Computed values

Calculations on the band of the O-H stretch of weakly hydrogen-bonded OH bonded to Si (the higher in wavenumber of 2 such; 2 modes per cell) at the reacting site before the step O-H* + Ir(EtCp)(cod) → O-Ir(cod)* + EtCpH (cod = 1,5-cyclooctadiene) on SiO2(101) (α-cristobalite, 4.9 single silanols/nm²) (1.6 nm² cell) with rev-vdW-DF2 (remark: not checked against measurements) yield an infrared intensity (per cell, field normal to the surface) of 6.0 km/mol.